{"formula": "Cs2PbCl2At2", "sg": "I4/mmm", "case": "neutral H_i center, 35-atom cell, from the pure elements", "xc": "LDA", "remark": "doubtful: it includes the strain energy of another functional's geometry", "formation energy [eV]": 2.44}
{"formula": "Cu8Sb", "sg": "I4/mmm", "case": "neutral H_i center, 27-atom cell, Cu-rich", "xc": "HSE06", "remark": "doubtful: it includes the strain energy of another functional's geometry", "formation energy [eV]": 0.43}
{"formula": "Ta8W", "sg": "I4/mmm", "case": "neutral v_Ta center (14-fold site), 27-atom cell, W-rich", "xc": "optPBE-vdW", "remark": "doubtful: it includes the strain energy of another functional's geometry", "formation energy [eV]": 3.42}
{"formula": "Ba6PN2", "sg": "P-1", "case": "neutral O interstitial, 36-atom cell, from the pure elements", "xc": "MACE-MPA-0 (machine-learned potential)", "remark": "doubtful: it relaxed to a cell whose proportions differ from the given one's by over 8%", "formation energy [eV]": -4.61}
{"formula": "ordered Ba0.5Ca0.5N2", "sg": "C2", "case": "neutral Ca_i center, 24-atom cell, from the pure elements", "xc": "r2SCAN", "formation energy [eV]": 2.44}
{"formula": "Nb4NiInC2", "sg": "P-6m2", "case": "neutral O_i center, 32-atom cell, from the pure elements", "xc": "PBEsol", "formation energy [eV]": -1.26}
{"formula": "SnGeSi2O8", "sg": "P2/m", "case": "neutral v_Si center, 48-atom cell, from the pure elements", "xc": "r2SCAN", "formation energy [eV]": 14.57}
{"formula": "NbCuAl2", "sg": "P4/mmm", "case": "neutral N_i center, 32-atom cell, from the pure elements", "xc": "BEEF-vdW", "remark": "doubtful: it includes the strain energy of another functional's geometry", "formation energy [eV]": 0.61}
{"formula": "NiAuIn4", "sg": "P4/mmm", "case": "neutral In_Au center, 24-atom cell, from the pure elements", "xc": "r2SCAN", "formation energy [eV]": 1.17}
{"formula": "TiNi5As", "sg": "P4/mmm", "case": "neutral v_Ti center, 28-atom cell, from the pure elements", "xc": "r2SCAN", "formation energy [eV]": 3.09}
{"formula": "InAl4P4As", "sg": "R3m", "case": "neutral In_Al center (site 2 of 4), 40-atom cell, from the pure elements", "xc": "r2SCAN", "formation energy [eV]": 0.77}
{"formula": "Na2BeGeAs2", "sg": "P3m1", "case": "neutral v_As center (next to 3 Ge), 54-atom cell, from the pure elements", "xc": "r2SCAN", "formation energy [eV]": 2.50}
{"formula": "SnGe3Te4", "sg": "Pm", "case": "neutral Te-on-Ge antisite (site 2 of 3), 32-atom cell, from the pure elements", "xc": "r2SCAN+SOC", "remark": "doubtful: it includes the strain energy of another functional's geometry", "formation energy [eV]": 1.00}
{"formula": "In3Sn3Se8", "sg": "R-3m", "case": "neutral Sn_Se center (next to 2 In and 2 Sn), 28-atom cell, from the pure elements", "xc": "r2SCAN+D3(BJ)", "remark": "doubtful: it includes the strain energy of another functional's geometry", "formation energy [eV]": 0.31}
{"formula": "Sc2Te3", "sg": "P-1", "case": "neutral v_Te center (5-fold site), 30-atom cell, Te-rich", "xc": "r2SCAN+D3(BJ)", "remark": "doubtful: it includes the strain energy of another functional's geometry", "formation energy [eV]": 4.04}
{"formula": "TlSbTeO6", "sg": "P312", "case": "neutral Xe interstitial, 27-atom cell, from the pure elements", "xc": "LDA", "remark": "doubtful: it includes the strain energy of another functional's geometry", "formation energy [eV]": 1.81}